First-principles data

[r²SCAN+rVV10] (Ba, W):HfO2, antipolar orthorhombic Pbca, Ba/(all cations) = 3.12%, W/(all cations) = 3.12%, stress-free, one quasi-random Hf30BaWO64 cell (remark: not checked against measurements): smallest of the three pseudocubic lattice parameters = 5.013 angstrom, pseudocubic lattice parameter b_pc, with a_pc ≤ b_pc ≤ c_pc = 5.070 angstrom, largest of the three pseudocubic cell lengths = 5.235 angstrom
[r²SCAN+rVV10] (Mg, Nb):HfO2, antipolar orthorhombic Pbca, Mg/(all cations) = 6.25%, Nb/(all cations) = 12.5%, stress-free, one quasi-random Hf26Nb4Mg2O64 cell (remark: not checked against measurements): smallest of the three pseudocubic lattice parameters = 4.967 angstrom, pseudocubic lattice parameter b_pc, with a_pc ≤ b_pc ≤ c_pc = 5.031 angstrom, largest of the three pseudocubic cell lengths = 5.199 angstrom
[DFT (PBEsol)] polar orthorhombic (Pca21) HfO2 with uncompensated vacancies on 3.12% of the O sites, clamped to the polar phase's (111) plane at +2% biaxial strain, in its own lowest orientation, Hf32O62 cell (remark: not checked against measurements): smallest of the three pseudocubic lattice parameters = 5.055 angstrom, pseudocubic lattice parameter b_pc, with a_pc ≤ b_pc ≤ c_pc = 5.059 angstrom, largest of the three pseudocubic cell lengths = 5.273 angstrom
[r²SCAN+rVV10] Y-doped polar orthorhombic Hf0.5Zr0.5O2 (Pca2₁) with Y on 12.5% of cation sites and charge-compensating vacancies on 3.12% of O sites, clamped to the polar phase's (111) plane at 0% biaxial strain, in its own lowest orientation, one quasi-random Hf14Zr14Y4O62 cell (remark: not checked against measurements): smallest of the three pseudocubic lattice parameters = 5.086 angstrom, pseudocubic lattice parameter b_pc, with a_pc ≤ b_pc ≤ c_pc = 5.134 angstrom, largest of the three pseudocubic cell lengths = 5.248 angstrom
[DFT (PBEsol)] antipolar Pbca phase of Hf0.5Zr0.5O2, clamped to the polar phase's (101) plane at -2% biaxial strain, in its own lowest orientation, one quasi-random Hf16Zr16O64 cell (remark: not checked against measurements): smallest of the three pseudocubic lattice parameters = 4.934 angstrom, pseudocubic lattice parameter b_pc, with a_pc ≤ b_pc ≤ c_pc = 5.044 angstrom, largest of the three pseudocubic cell lengths = 5.227 angstrom
[DFT (r2SCAN)] Sc-doped polar orthorhombic HfO2 (Pca2₁) with Sc on 12.5% of cation sites and charge-compensating vacancies on 3.12% of O sites, clamped to the polar phase's (001) plane at 0% biaxial strain, in its own lowest orientation, one quasi-random Hf28Sc4O62 cell (remark: not checked against measurements): smallest of the three pseudocubic lattice parameters = 5.041 angstrom, pseudocubic lattice parameter b_pc, with a_pc ≤ b_pc ≤ c_pc = 5.070 angstrom, largest of the three pseudocubic cell lengths = 5.220 angstrom
[r²SCAN+rVV10] Sr-doped antipolar orthorhombic Pbca Hf0.5Zr0.5O2 with 6.25% Sr on the cation sites and 3.12% charge-compensating O vacancies on the O sites, clamped to the polar phase's (001) plane at -2% biaxial strain, in its own lowest orientation, one quasi-random Hf15Zr15Sr2O62 cell (remark: not checked against measurements): smallest of the three pseudocubic lattice parameters = 4.945 angstrom, pseudocubic lattice parameter b_pc, with a_pc ≤ b_pc ≤ c_pc = 5.169 angstrom, largest of the three pseudocubic cell lengths = 5.279 angstrom
[r²SCAN+rVV10] Sr-doped polar orthorhombic ZrO2 (Pca2₁) with Sr on 6.25% of cation sites and charge-compensating vacancies on 3.12% of O sites, clamped to the polar phase's (111) plane at 0% biaxial strain, in its own lowest orientation, one quasi-random Zr30Sr2O62 cell (remark: not checked against measurements): smallest of the three pseudocubic lattice parameters = 5.066 angstrom, pseudocubic lattice parameter b_pc, with a_pc ≤ b_pc ≤ c_pc = 5.135 angstrom, largest of the three pseudocubic cell lengths = 5.292 angstrom
[DFT (r2SCAN)] (Al, Mo):ZrO2, antipolar orthorhombic Pbca, Al/(all cations) = 12.5%, Mo/(all cations) = 6.25%, stress-free, one quasi-random Zr26Al4Mo2O64 cell (remark: not checked against measurements): smallest of the three pseudocubic lattice parameters = 5.006 angstrom, pseudocubic lattice parameter b_pc, with a_pc ≤ b_pc ≤ c_pc = 5.054 angstrom, largest of the three pseudocubic cell lengths = 5.217 angstrom
[DFT (r2SCAN)] monoclinic P21/c HfO2 with 6.25% cation-site Ba doping and 3.12% of O sites vacant for charge compensation, clamped to the polar phase's (111) plane at +2% biaxial strain, in its own lowest orientation, one quasi-random Hf30Ba2O62 cell (remark: not checked against measurements; the monoclinic phase is strongly distorted): smallest of the three pseudocubic lattice parameters = 5.111 angstrom, pseudocubic lattice parameter b_pc, with a_pc ≤ b_pc ≤ c_pc = 5.230 angstrom, largest of the three pseudocubic cell lengths = 5.461 angstrom